Calculated properties

Q: What does rev-vdW-DF2 give for the reaction Ni(cyclo[CCHCHCHCH])(Cp)* → Ni(Cp)* + cyclo[CCHCHCHCH]* on Ni/Si-terminated NiSi(010) (axes b < a < c) (remark: this method missed its lab check; an adsorbate's ring lies on the surface, and has nearly left its metal; the surface itself rearranges; the barrier may be far too high, as the path may not begin at the reactant's lowest pose)?
A: The reaction barrier measured from the adsorbed reactant is 0.46 eV.

Q: What does r2SCAN+rVV10//rev-vdW-DF2 give for BHF₂(ads) → BHF(ads) + F(ads) on the Rh(100) surface (remark: the same calculation in rev-vdW-DF2 missed its lab check; the path may rise further; only an estimate, as no saddle converged; further bonds break past the saddle; the top lies below the separated reactants or products)?
A: The reaction barrier measured from the adsorbed reactant is -0.02 eV and the TS energy vs. gas-phase reactant is -0.16 eV.

Q: What does rev-vdW-DF2 give for the reaction MoO2I2* → MoOI2* + O* on Mo(321) precovered with 10.8 H per nm² (1.11 nm² cell) (remark: this method missed its lab check on clean surfaces' barriers; the layer rearranges into a higher form than its reference, and a lower one may exist; it may split as it lands)?
A: The reaction barrier measured from the adsorbed reactant is 0.58 eV.

Q: What does optB88-vdW//rev-vdW-DF2 give for the reaction Co(tmeda)Cl2* → Co(CH3N(CH2)CH2CH2N(CH3)CH3)Cl2* + H* on Co/Si-terminated CoSi2(110) (tmeda: tetramethylethylenediamine) (remark: the same calculation in rev-vdW-DF2 missed its lab check)?
A: The reaction barrier measured from the adsorbed reactant is 1.31 eV and the TS energy vs. gas-phase reactant is -1.12 eV.

Q: What does rev-vdW-DF2 give for the dissociation of adsorbed Al(CH₃)₂Cl into adsorbed Al(CH₃)Cl and CH₃ on the Al/Co-terminated CoAl(110) surface bearing 3.3 CH₂CHCH₂ per nm² (A = 0.91 nm²) (remark: this method missed its lab check on clean surfaces' barriers; the barrier may be too high, as the path starts above the reactants' lowest state; the saddle has no imaginary mode on a rigid slab)?
A: The reaction barrier measured from the adsorbed reactant is 0.64 eV, the TS energy vs. gas-phase reactant is -0.83 eV and the ΔΔE_TS (covered − clean, each vs. gas phase) is 0.51 eV.

Task: estimate the r2SCAN+rVV10//rev-vdW-DF2 result for NH₃(ads) → NH₂(ads) + H(ads) on Ir(111) at a Cl precoverage of 7.8 nm⁻² (A = 1.03 nm²) (remark: the same calculation in rev-vdW-DF2 missed its lab check on clean surfaces' barriers; the layer rearranges into a higher form than its reference, and a lower one may exist; the search may have missed a lower arrangement of the layer).
Answer: reaction barrier measured from the adsorbed reactant 2.13 eV, reverse activation barrier from the separately adsorbed products 0.59 eV, TS energy vs. gas-phase reactant 0.34 eV and ΔΔE_TS (covered − clean, each vs. gas phase) 0.41 eV

Q: What does RPBE//rev-vdW-DF2 give for adsorbed CH₂NH₂ → adsorbed CHNH₂ + adsorbed H on η2-CuAl(001) with Al/Cu termination, lattice axes labelled so that b < c < a (remark: a much lower path may exist)?
A: The reaction barrier measured from the adsorbed reactant is 1.67 eV.

Task: estimate the RPBE//rev-vdW-DF2 result for the reaction NiI2* → NiI* + I* on Al-terminated Ni2Al3(10-11).
Answer: reaction barrier measured from the adsorbed reactant 0.03 eV

Q: What does optB88-vdW//rev-vdW-DF2 give for the dissociation of adsorbed AlI₃ into adsorbed AlI₂ and I on Al/Ir-terminated IrAl(110) at a preadsorbed Ir coverage of 15.6 nm⁻² (A = 1.02 nm²) (remark: the same calculation in rev-vdW-DF2 missed its lab check on clean surfaces' barriers; a bond is so stretched that an adsorbate may be little more than its pieces; an adsorbed state may be short-lived; it may split as it lands)?
A: The reaction barrier measured from the adsorbed reactant is 0.35 eV.

Q: What does rev-vdW-DF2 give for the reaction Si3H8* → SiH3SiH2SiH2* + H* on Si-terminated HfSi(210) (axes b < c < a) (remark: this method missed its lab check; an adsorbate has partly split)?
A: The reaction barrier measured from the adsorbed reactant is 0.26 eV.

Task: estimate the RPBE//rev-vdW-DF2 result for CH₃CH(CH₃)O(ads) → CH₃CHCH₃(ads) + O(ads) on Ti₅Si₃(0001) with mixed Si/Ti termination (remark: the program warned about an electronic state).
Answer: reaction barrier measured from the adsorbed reactant 0.61 eV

Task: estimate the r2SCAN+rVV10//rev-vdW-DF2 result for the reaction Ru(acac)* → Ru(CH3C(O)CHC(CH2)O)* + H* on Al/Ru-terminated RuAl(110) (acac: acetylacetonate) (remark: the same calculation in rev-vdW-DF2 missed its lab check; the slab's lower magnetic state isn't used).
Answer: reaction barrier measured from the adsorbed reactant 0.17 eV